DFT results

1:2 ordered perovskite barium magnesium niobium oxide(0001), terminated by half a layer of Mg, with BaO3 beneath
functional: r2SCAN
calculated gap at face: 3.08 eV